DFT results

reaction SiH<sub>3</sub>CH<sub>3</sub>* → SiH<sub>2</sub>CH<sub>3</sub>* + H* on Si-terminated tetragonal WSi<sub>2</sub>(112) precovered with 4.0 N(CH<sub>3</sub>)<sub>2</sub> per nm², 1.24 nm² cell by rev-vdW-DF2 => d(Si–H) at the transition state for the bond being cleaved 1.89 Å, ν‡ (magnitude of the imaginary frequency, fixed slab) 75 cm^-1, q<sub>Bader</sub>(ads) at the TS -0.36 e, zero-point vibrational energy correction to the forward reaction barrier -0.04 eV
arsenic substituted on an Si site at the coincidence interface of tetragonal MoSi<sub>2</sub>(110) with ruthenium(0001), substituting on the most open Si site, one solute atom per 1.24 nm², matched at 7:19 surface cells, rotated by 4.2°, Ru strained by 1.6% and 1.3% by DFT (r2SCAN) (remark: not checked against measurements; an idealized interface, with no sites tried inside the Ru) => impurity segregation energy with respect to a substitutional lattice site in bulk MoSi<sub>2</sub> (negative if bound) -0.18 eV
clean GaAs(110) surface under −3.0% in-plane strain, neutral In atom on Ga's site, 1.27 nm² cell by HSE06-D3(BJ)//r2SCAN+rVV10 (remark: r2SCAN+rVV10 missed its lab check) => ΔE<sub>seg</sub>(L6→L1, the top layer), negative for favourable segregation -0.27 eV, ΔE<sub>seg</sub>(L6→L2), negative for favourable segregation -0.15 eV, segregation energy from the sixth atomic layer to the third atomic layer, negative if favourable -0.01 eV, layer-6-to-layer-4 segregation energy, negative values favour segregation -0.01 eV
(2×1)-reconstructed Si(100) carrying one F on every dimer atom, etch step Cl(g) → Cl (on its neighbour Si), with none of the surface's bonds parted (the first reaction of Cl• near the Si-Si back bond of (*Si)2SiF2; once the site has reacted with 1 F2), 1.18 nm² cell by r2SCAN+rVV10 (remark: the path was followed in a higher electronic state) => d(Si–Cl) of the new bond in the product 2.26 Å
a-SiO_x with x = 1.5 (simulation cell: Si<sub>44</sub>O<sub>66</sub>), reaction Si-O + H2 → Si-H + H-O of one molecule with one Si-O bond, at one 1.62 Å bond picked as typical, with the attacked Si bonded to 3 O and 1 Si, and the leaving O to 2 Si at an angle of 148° to the bond by transition-state theory on r2SCAN+rVV10 (remark: not checked against measurements; the glass is a bond-switching model; no tunnelling or back reaction) => pre-exponential factor including the ZPE term at 25 °C (log10 of the value in s⁻¹) 11.5, log10 of the reaction rate constant k in s⁻¹ at 400 °C, starting from the molecular precursor state beside the bond -8.8, log10 of the reaction rate per bond in s⁻¹ at 400 °C, in equilibrium with the gas at 1 bar -13.8, pre-exponential factor including the ZPE term at 400 °C (log10 of the value in s⁻¹) 11.4, log10 of the reaction rate constant k in s⁻¹ at 900 °C, starting from the molecular precursor state beside the bond -0.3, log10 of the reaction rate per bond in s⁻¹ at 900 °C, in equilibrium with the gas at 1 bar -5.1
non-crystalline In–Ga–Zn oxide with [In]:[Ga]:[Zn] = 5:1:3, Zn atom (bonded to 4 O; 3.65 Å from the defect) at an O vacancy (charge +2; the missing O was bonded to 2 In and 1 Ga; nearest metals In at 1.4 Å, In at 2.5 Å, Zn at 2.9 Å, Ga at 3.0 Å and Zn at 3.3 Å) by HSE06 on r2SCAN geometries (remark: such values missed their lab check; a learned potential made the glass; includes a lasting rearrangement of the glass) => nuclear quadrupole coupling constant C_Q of ⁶⁷Zn 24.1 MHz
α-Al<sub>2</sub>O<sub>3</sub> in #167, La-C pair (La<sub>Al</sub>–C<sub>Al</sub>), charge -2, spin 1/2, about C1 symmetry, nucleus: Al with 6 O at 1.78 to 2.05 Å, 2.8 Å from the atom with the most spin by DD-PBE0 on HSE06 geometries (remark: the isotropic part lacks core polarization) => ²⁷Al isotropic hyperfine coupling constant 34.2 MHz, ²⁷Al anisotropic hyperfine constant b (A∥ = a + 2b) 2.84 MHz
amorphous Ga-Zn oxide (Ga:Zn = 2:1), Ga atom (bonded to 4 O; 3.17 Å from the defect) at interstitial H (charge -1; as a hydroxyl; nearest metals Ga at 2.4 Å, Zn at 2.7 Å, Ga at 2.7 Å, Ga at 3.0 Å and Zn at 3.1 Å) by DFT (r2SCAN) (remark: such values missed their lab check; a learned potential made the glass; metals trap two of the electrons) => ⁷¹Ga quadrupolar coupling constant C_Q -22.2 MHz, η<sub>Q</sub> 0.70
bare rutile GeO<sub>2</sub>(110), ordered monolayer of the thiol C6H6S (R-SH → RS* + H*, R = phenyl, H* on a surface anion) by BEEF-vdW on rev-vdW-DF2 geometries (remark: this kind of calculation missed its lab check; sensitive to the slab's thickness; at one density or more, not every molecule is bonded to the surface; at one density or more, protons moved, so the layer isn't quite the equation's product) => surface coverage that minimizes the energy per molecule (out of 2.8, 3.74 and 4.2) 2.80 molecules/nm²
amorphous In-Ga-Zn oxide (In:Ga:Zn = 3:1:2), O atom (bonded to 2 In and 2 Zn; 2.72 Å from the defect) at an O vacancy with one H 3.6 Å away (charge -1; as H on metal; the missing O was bonded to 3 In and 1 Ga; the metals nearest to the vacant site are Zn at 1.5 Å, Ga at 1.6 Å, In at 2.5 Å, Zn at 2.8 Å and Zn at 3.5 Å) by DFT (r2SCAN) (remark: such values missed their lab check; a learned potential made the glass; it may ionize in a larger cell; metals trap two of the electrons, and in HSE06 such forms are almost never as stable as charge +1) => ¹⁷O quadrupolar coupling constant C_Q 1.38 MHz, η<sub>Q</sub> 0.69
bond-breaking step HCOOH* → HCOO* + H* on oxygen-precovered ruthenium (0001), 5.9 O nm⁻², 1.02 nm² cell by harmonic transition-state theory on optB88-vdW//rev-vdW-DF2 (remark: the same calculation in rev-vdW-DF2 missed its lab check on clean surfaces' barriers; any barrier to entering the layer is left out) => log10 of the reactive sticking probability at 300 °C, assuming no blocking by the layer 0.0
tetragonal P4mm PbTiO<sub>3</sub>(001) ferroelectric capacitor with Al(001) electrodes under short-circuit boundary conditions, 16 cation planes thick, ending in TiO2 below and PbO above, fcc Al strained to fit the film, abrupt single-domain model, polarized away from the top interface by TASK on r2SCAN+rVV10 geometries (remark: not checked against measurements; an electrode reconstructed; sensitive to the k-mesh; carriers spilled into the film in r2SCAN+rVV10, so barriers and fields reflect a pinned band edge, not the interface) => internal electric field along the film normal (positive along the polarization) -2.9 MV/cm